Formula  Symmetry  System  Method  Remark  Result
LaAsTe3  P21/m  -  DFT-PBE  -  lattice parameter a 6.036 Å; b-axis length 7.299 Å; unit-cell parameter c 7.284 Å; density ρ 6.348 g/cm³; nearest-neighbor distance averaged over all atoms 2.769 Å; conventional unit-cell parameter β 103.4 deg
TiNbSiGe  Pmmm  +3% [001] uniaxial strain  DFT (LDA)  -  density of states within about 0.2 eV of the Fermi energy 0.590 states/eV per atom
VNbSiN  R3m  pressurized to 4.5 GPa  DFT-r2SCAN  -  density of states within about 0.2 eV of the Fermi energy 0.906 states/eV per atom; Fermi velocity averaged over the Fermi surface 3.051 10⁵ m/s
HfFe2AlSb  P4mm  -  DFT-PBE  -  total magnetic moment per atom 0.00 μ_B/atom
Sn6SSe2Te3  C2/m  -  DFT-PBEsol  -  volume 28.1 Å3/atom
SbGaPAs  Pmm2  -  DFT-r2SCAN  -  density of states within about 0.2 eV of the Fermi energy 0.422 states/eV per atom; Fermi velocity averaged over the Fermi surface 5.633 10⁵ m/s
cubic YSn3  -  -  DFT-PBEsol  doubtful  density of states within about 0.2 eV of the Fermi energy 0.482 states/eV per atom
TiVCSi  R3m  pressurized to 6 GPa  DFT-PBE  -  lattice parameter a 2.940 Å; unit-cell parameter c 19.14 Å; density ρ 4.828 g/cm³; nearest-neighbor distance averaged over all atoms 2.180 Å; average distance from the V site to its 3 nearest neighbors 2.019 Å
In7AlN8  Pm  +0.5% biaxial strain in the (001) plane  rSCAN  -  theoretical lowest direct bandgap 0.370 eV
LiSi2N3  Cmc2_1  under +2.25% shear between [100] and [001]  DFT (LDA)  -  wavenumber of the lowest-lying optical phonon at the Brillouin zone centre (negative if imaginary) 256.0 cm^-1; one-third of the trace of the high-frequency dielectric tensor 4.300; directionally averaged long-wavelength refractive index 2.074
BaSrTa2O6  P4/mmm  +1.6% uniaxial deformation along [100], cell otherwise fixed  DFT-PBEsol  doubtful: the k-mesh, or the interpolation on it, may be too coarse  D(EF) 0.236 states/eV per atom
Pt2BeGa  Fm-3m  -  SevenNet-0 (machine-learned potential)  without LO-TO splitting  highest Γ-point phonon frequency 138 cm^-1
Ba2SrO3  P-3m1  -  DFT-PBEsol  -  conduction-band effective mass 0.48 m0
TiO2  P3_221  (0001) in-plane biaxial strain of +0.8%  DFT-PBEsol  doubtful: it includes the strain energy of another functional's geometry  strain energy per atom 1.503 meV/atom
cristobalite-type BPO4  I-4  -  PET-OMat-S (machine-learned potential)  -  c44 81.26 GPa; ν_VRH 0.090; polycrystalline P-wave velocity 7.527 km/s; vt (polycrystal) 5.053 km/s; Debye temperature from elastic constants 739.0 K
InAlPSb  R3m  (0001) plane strained biaxially by +2.4%, remaining dimensions unchanged  PET-OMat-S (machine-learned potential)  -  strain energy per atom 10.15 meV/atom; mean in-plane stress (negative in compression) 2.330 GPa
Ge4ScBi3Te10  Pm  (001) plane strained biaxially by +1.5%, remaining dimensions unchanged  PET-OMAD-S (machine-learned potential)  -  strain energy per atom 4.230 meV/atom; mean in-plane stress (negative in compression) 1.386 GPa
InBNP  P3m1  -  PET-OMat-S (machine-learned potential)  -  volume 14.1 Å3/atom
cubic perovskite RbCdF3  -  -  DFT-PBEsol  without LO-TO splitting  highest Γ-point phonon frequency 418 cm^-1
ScAlN2  C2/m  (010) in-plane biaxial strain of -1.6%  DFT (LDA)  -  strain energy per atom 8.768 meV/atom; mean in-plane stress (negative in compression) -9.388 GPa
cubic Li3Bi  -  -  PET-OMat-S (machine-learned potential)  -  wavenumber of the lowest-lying optical phonon at the Brillouin zone centre (negative if imaginary) 151.0 cm^-1
LuVO3  Imma  -  DFT-PBE  -  theoretical VBM–CBM gap 0.00 eV
GaAlNAs  P3m1  on the lattice of GaAlNP  DFT-r2SCAN  -  nearest-neighbor distance averaged over all atoms 2.022 Å; average distance from the As site to its 4 nearest neighbors 2.315 Å
AlN  -  two-dimensional crystal  DFT-PBEsol  -  theoretical lowest direct bandgap 3.674 eV
MoO3  -  sheet  DFT-PBEsol  -  ionization potential 8.47 eV
La2Pd3IrPb4  P4mm  -  DFT-PBE  -  theoretical VBM–CBM gap 0.00 eV
MgCdGe2O6  R3  -  DFT-PBE  -  harmonic average of the effective mass of holes over crystal directions 2.306 m0
In3GaSe3S  -  sheet, -1.2% biaxial strain in its plane  DFT-r2SCAN  -  theoretical lowest direct bandgap 2.386 eV
CaZrO3  Pnma  -  DFT-r2SCAN  -  theoretical VBM–CBM gap 2.84 eV
BaSrZr2O6  Pmm2  -  rigid-ion Morse (force field)  doubtful: the cell's symmetry or starting geometry may have kept it from a lower structure  volume 14.6 Å3/atom
A15 Cr3Ge  -  at the lattice parameters of Cr3Si  DFT-PBE  -  density of states within about 0.2 eV of the Fermi energy 0.705 states/eV per atom; highest spin magnetic moment among all atomic sites 0.000 Bohr magnetons
BaTe3  P-421m  +2.4% uniaxial strain along [100]  DFT-PBEsol  doubtful  minimum distance from Te to its nearest neighbors 3.000 Å; longest Te–neighbour distance in the first coordination sphere 3.064 Å